Simulation summary

We ran r²SCAN molecular dynamics on the recoil ejection of CH3 from the surface of Si(111), with one CH3 on each top Si atom (one run with CH3 recoiling as a unit at an initial 3.687 eV along the outward normal, bound to the surface by 1 C–Si bond, its C starting 0.40 Å below the uppermost atom, 1.15 nm² supercell at 0 K) and found that its net spin moment inside the atomic spheres of the CH3 at 8.21 fs is 0.00 μB, its net spin moment inside the atomic spheres of the CH3 at 18.71 fs is 0.00 μB, its net spin moment inside the atomic spheres of the CH3 at 32.21 fs is 0.34 μB, its net spin moment inside the atomic spheres of the CH3 at 51.71 fs is 0.41 μB and its net spin moment inside the atomic spheres of the CH3 at 77.21 fs is 0.44 μB.